Computed values

| Crystal | Symmetry | Theory | Calculated least direct gap by G0W0 with spin-orbit coupling [eV] | Calculated excess of the least direct gap over the band gap by G0W0 with spin-orbit coupling [eV] |
|---|---|---|---|---|
| SrZnSe2 | P-4m2 | G₀W₀@r2SCAN (with r2SCAN's spin-orbit coupling added) | 2.80 | 0.30 |
| orthorhombic Ta2Ba2O7 | No. 71 | G₀W₀@r2SCAN (with r2SCAN's spin-orbit coupling added) | 4.37 | 0.28 |
| orthorhombic Zn2MgO3 | No. 36 | G₀W₀@r2SCAN (with r2SCAN's spin-orbit coupling added) | 4.13 | 0.00 |
| orthorhombic GaCa2PN4 | No. 31 | G₀W₀@r2SCAN (with r2SCAN's spin-orbit coupling added) | 2.94 | 0.02 |
| eulytite (Bi4Si3O12) | - | G₀W₀@r2SCAN (with r2SCAN's spin-orbit coupling added) | 5.60 | 0.07 |
| Ba3Sb2O | Pbam | G₀W₀@r2SCAN (with r2SCAN's spin-orbit coupling added) | 1.32 | 0.13 |
| tetragonal In2CdGeN4 | No. 121 | G₀W₀@r2SCAN (with r2SCAN's spin-orbit coupling added) | 1.04 | 0.00 |
| triclinic In3CdAsTe4 | No. 1 | G₀W₀@r2SCAN (with r2SCAN's spin-orbit coupling added) | 1.30 | 0.00 |
| monoclinic GaIn2BiS6 | No. 11 | G₀W₀@r2SCAN (with r2SCAN's spin-orbit coupling added) | 2.65 | 0.06 |
| GeSi2Se6 | Ibam | G₀W₀@r2SCAN (with r2SCAN's spin-orbit coupling added) | 3.18 | 0.17 |
| hexagonal Bi2Ge3O9 | No. 176 | G₀W₀@r2SCAN (with r2SCAN's spin-orbit coupling added) | 5.20 | 0.00 |
| rhombohedral ordered GeTe0.25Se0.75 | No. 160 | G₀W₀@r2SCAN (with r2SCAN's spin-orbit coupling added) | 0.36 | 0.06 |
| monoclinic HgAg2SiSeS3 | No. 8 | G₀W₀@r2SCAN (with r2SCAN's spin-orbit coupling added) | 1.58 | 0.17 |
| chalcopyrite BeSiP2 | - | G₀W₀@r2SCAN | 2.12 | 0.00 |
| orthorhombic ZnCd2Te2Se | No. 36 | G₀W₀@r2SCAN (with r2SCAN's spin-orbit coupling added) | 1.90 | 0.00 |
| tetragonal Ga4GeSb2Te | No. 82 | G₀W₀@r2SCAN (with r2SCAN's spin-orbit coupling added) | 0.68 | 0.00 |
| trigonal GaSiS3 | No. 162 | G₀W₀@r2SCAN (with r2SCAN's spin-orbit coupling added) | 3.01 | 0.52 |
| rhombohedral ordered CdSe0.8S0.2 | No. 160 | G₀W₀@r2SCAN (with r2SCAN's spin-orbit coupling added) | 1.61 | 0.00 |
| Cd5TeS4 | I-4m2 | G₀W₀@r2SCAN (with r2SCAN's spin-orbit coupling added) | 1.53 | 0.00 |
| zinc-blende MgSe | - | G₀W₀@r2SCAN (with r2SCAN's spin-orbit coupling added) | 4.50 | 0.00 |
| orthorhombic La4O4S3 | No. 38 | G₀W₀@r2SCAN (with r2SCAN's spin-orbit coupling added) | 3.94 | 0.00 |
| tetragonal Be2GeSiN4 | No. 82 | G₀W₀@r2SCAN (with r2SCAN's spin-orbit coupling added) | 5.50 | 0.11 |
| cubic Ta2Cd2O7 | No. 227 | G₀W₀@r2SCAN (with r2SCAN's spin-orbit coupling added) | 4.21 | 0.42 |
| trigonal BiSiTe3 | No. 162 | G₀W₀@r2SCAN (with r2SCAN's spin-orbit coupling added) | 0.43 | 0.00 |
| monoclinic CsSb2F7 | No. 15 | G₀W₀@r2SCAN (with r2SCAN's spin-orbit coupling added) | 7.52 | 0.06 |
| rhombohedral TiNa2TeO6 | No. 146 | G₀W₀@r2SCAN (with r2SCAN's spin-orbit coupling added) | 5.32 | 0.08 |
| orthorhombic ZrLu2O5 | No. 63 | G₀W₀@r2SCAN (with r2SCAN's spin-orbit coupling added) | 6.30 | 0.20 |
| trigonal ordered InTe0.5Se0.5 | No. 164 | G₀W₀@r2SCAN (with r2SCAN's spin-orbit coupling added) | 1.08 | 0.00 |
| monoclinic SnZrO4 | No. 13 | G₀W₀@r2SCAN (with r2SCAN's spin-orbit coupling added) | 5.85 | 0.11 |
| Y2ScN3 | P-3m1 | G₀W₀@r2SCAN (with r2SCAN's spin-orbit coupling added) | 1.68 | 0.61 |
| orthorhombic Ga2InN3 | No. 36 | G₀W₀@r2SCAN (with r2SCAN's spin-orbit coupling added) | 2.28 | 0.00 |
| monoclinic MgSbF5 | No. 14 | G₀W₀@r2SCAN (with r2SCAN's spin-orbit coupling added) | 7.60 | 0.00 |